DFT results

When MoN₂W (Cc, #9) is calculated with DFT (PBE), the D(E) averaged from about 0.4 eV below to about 0.4 eV above E_F is 0.389 states/eV per atom.